reaction between surface-bound N2H4 and one iodine adatom to give NH2NH and HI, both adsorbed, on the N-terminated (10-11) face of epsilon-phase TaN
functional: r²SCAN+rVV10//rev-vdW-DF2
remark: not checked against measurements
Δ_rE for separately adsorbed species: 1.18 eV

the reaction Hf(NH2)Cp2* + H* → Hf(NH2)(Cp)* + CpH* on Hf/N-terminated HfN(100)
functional: optB88-vdW//rev-vdW-DF2
remark: this method puts whole depositions too far uphill
Δ_rE for separately adsorbed species: 0.13 eV

the reaction AlH(N(CH3)2)* → Al(N(CH3)2)* + H* on Al/Cu-terminated η2-CuAl(001) (axes b < c < a)
functional: r²SCAN+rVV10//rev-vdW-DF2
remark: this method puts whole depositions too far uphill
Δ_rE for separately adsorbed species: 0.29 eV

the reaction HCHO* → CH2* + O* on Ru(0001) precovered with 1.9 (EtCp) per nm², 1.59 nm² cell
functional: RPBE//rev-vdW-DF2
remark: not checked against measurements
Δ_rE for separately adsorbed species: -0.70 eV

elementary step MoO(CH2CHCH2)* + * → MoO* + CH2CHCH2* on Mo(111)
functional: optB88-vdW//rev-vdW-DF2
remark: this method puts whole depositions too far uphill
Δ_rE for separately adsorbed species: 0.13 eV

Ge(111) covered by 1 ML F (one per top Ge atom), etch step Cl2(g) → Cl (on a further Ge) + Cl (on a further Ge), with the surface's Ge-Ge and Ge-Ge parted, and Ge-F formed (the first reaction of Cl2 near the Ge-Ge back bond of (*Ge)GeF3; once the site has reacted with 2 F2), surface unit cell of 1.25 nm²
functional: HSE06-D3(BJ)//r²SCAN+rVV10
remark: not checked against measurements; a ligand bridges two atoms, which the equation doesn't show; an adsorbed atom starts beneath the surface
reaction energy ΔE_r from the isolated reactants to the product: -0.83 eV

the reaction Ir(cod)(Cp)* + O* → Ir(cyclo[CCHCHCHCH])(cod)* + OH* on Ir(100), cod: 1,5-cyclooctadiene
functional: r²SCAN+rVV10//rev-vdW-DF2
remark: this method puts whole depositions too far uphill; an adsorbate's ring lies on the surface, and has nearly left its metal
Δ_rE for separately adsorbed species: -4.03 eV

elementary step CH3CH2CH3* → CH3CH2CH2* + H* on the Al/Cu-terminated θ-CuAl2(101) surface
functional: RPBE//rev-vdW-DF2
remark: not checked against measurements
Δ_rE for separately adsorbed species: 0.42 eV

splitting of surface-bound CH3O into surface-bound CH3 and one oxygen adatom on the silicon/titanium-terminated (131) face of C54 TiSi2 (a-axis shortest, c-axis longest)
functional: RPBE//rev-vdW-DF2
remark: not checked against measurements
Δ_rE for separately adsorbed species: -0.82 eV

bare Pt(111) facet, reaction MoF6 → MoF5* + F* (dissociative adsorption), surface cell area 1.07 nm²
functional: RPBE//r²SCAN+rVV10
remark: not checked against measurements; its electronic state is in doubt
overall reaction energy, from the separated reactants to the product: 1.71 eV

otherwise clean Si(001)-(2×1) with rebonded SB step edges, reaction CH3* + H* → CH4(g) (recombinative desorption) at two neighbouring rebonded atoms at a step's foot (Ge-CH3 and Ge-H), surface cell area 4.73 nm²
functional: RPBE//r²SCAN+rVV10
remark: not checked against measurements; a structure isn't fully relaxed; its electronic state is in doubt; other bonds change too; the steps were kept buckled, though a level form with spins is lower in some methods
reaction energy including product desorption: 0.45 eV
E_des (product): -0.27 eV

conversion of adsorbed CpRh(cod) into adsorbed CpRh(cyclo[CCH2CH2CHCHCH2CH2CH]) plus adsorbed H on rhodium (100), cod: 1,5-cyclooctadiene
functional: r²SCAN+rVV10//rev-vdW-DF2
remark: this method puts whole depositions too far uphill; an adsorbate's ring lies on the surface, and has nearly left its metal
Δ_rE for separately adsorbed species: -2.40 eV

CH2CHNCH2(ads) → CH2NCHCH(ads) + H(ads) on Al-terminated Ni2Al3(10-11)
functional: optB88-vdW//rev-vdW-DF2
remark: not checked against measurements
Δ_rE for separately adsorbed species: 0.18 eV

dissociation of adsorbed NH3 into adsorbed NH2 and H on Al(CH3)-precovered Al/Co-terminated CoAl(110) (6.6 Al(CH3)/nm²), 0.91 nm² surface supercell
functional: optB88-vdW//rev-vdW-DF2
remark: not checked against measurements; the layer rearranges into a higher form than its reference, and a lower one may exist
Δ_rE for separately adsorbed species: 0.10 eV

a-SiCN:H with 21 at.% H (modeled as Si46N32C26H28), reaction Si-N + HCl → Si-Cl + H-N of one molecule with one Si-N bond, min. found across such bonds
functional: r²SCAN on r²SCAN+rVV10 geometries
remark: the same calculation in r2SCAN+rVV10 missed its lab check on reaction energies; the glass is a bond-switching model; this glass's gap and easiest reactions may be those of defects
reaction energy ΔE referenced to the isolated molecule and the bare glass, negative if favorable: -1.18 eV

reaction COH* → OH* + C* on Al-terminated D023-ZrAl3(110)
functional: rev-vdW-DF2
remark: not checked against measurements
Δ_rE for separately adsorbed species: -2.01 eV

Si(110) with a monolayer of H (one on each outermost Si atom), etch step (*Si)SiH3 + *Si-H → *Si-*Si + SiH4(g) (SiH4 leaving, with a neighbour's H; once the site has reacted with 2 H2), 1.25 nm² supercell
functional: HSE06-D3(BJ)//r²SCAN+rVV10
remark: not checked against measurements; may include the relief of strain in an etched pit
energy of reaction to the adsorbed products, before desorption: 0.11 eV

reaction Mo(NH2)Cp2* + H* → Mo(NH2)(Cp)* + CpH* on Mo/N-terminated β-Mo2N(001)
functional: optB88-vdW//rev-vdW-DF2
remark: this method puts whole depositions too far uphill; an adsorbate's ring lies on the surface, and has nearly left its metal
Δ_rE for separately adsorbed species: -0.79 eV

the reaction CH3CC* → CH2CC* + H* on Co/Si-terminated CoSi2(110)
functional: rev-vdW-DF2
remark: not checked against measurements
Δ_rE for separately adsorbed species: 0.35 eV

MoOBr4(ads) → MoOBr3(ads) + Br(ads) on Si-terminated Mo5Si3(110)
functional: RPBE//rev-vdW-DF2
remark: this method puts whole depositions too far uphill
Δ_rE for separately adsorbed species: -1.22 eV

RuCl4* + AlH3* → AlH3Cl* + RuCl3* on RuAl(110) (Al/Ru termination)
functional: r²SCAN+rVV10//rev-vdW-DF2
remark: this method puts whole depositions too far uphill; the slab's lower magnetic state isn't used
Δ_rE for separately adsorbed species: 0.57 eV

Al(hfac)(CH3)2* → Al(CH3)2* + hfac* on the (111) surface of copper, hfac: hexafluoroacetylacetonate
functional: r²SCAN+rVV10//rev-vdW-DF2
remark: this method puts whole depositions too far uphill
Δ_rE for separately adsorbed species: 0.99 eV

otherwise adsorbate-free β2(2×4) GaAs(001), reaction PH2* + H* → PH* + H2(g) (elimination from an adsorbed fragment; the group's H leaves with the other site's H) at a threefold atom at the trench's edge and the dimer atom that it bears (Ga-PH2 and As-H), surface cell area 2.55 nm²
functional: r²SCAN+rVV10
remark: not checked against measurements
reaction energy to the separated products at the best site found: 0.84 eV

the reaction HCl* → Cl* + H* on Si-terminated IrSi(011) (axes b < a < c) precovered with 5.1 OH per nm², 1.57 nm² cell
functional: optB88-vdW//rev-vdW-DF2
remark: not checked against measurements
Δ_rE for separately adsorbed species: -0.64 eV